Simulation summary

[r²SCAN+rVV10 with HSE06 band edges] platinum (111) bonded to tungsten trioxide (001): electron barrier = 0.365 eV
[r²SCAN+rVV10 with HSE06 band edges] silver (111) bonded to lithium chloride (001): electron barrier = 3.77 eV
[r²SCAN+rVV10 with HSE06 band edges] P6/mmm hafnium diboride (11-20)/Cmc2_1 Bi2GeO5 (100) contact (remark: this method failed a lab check: a barrier's change between two metals on one substrate): electron barrier = 0.311 eV, hole barrier = 3.22 eV
[r²SCAN with HSE06 band edges] trichromium silicide/SiGe (110) stack: electron barrier = 0.443 eV, hole barrier = 0.592 eV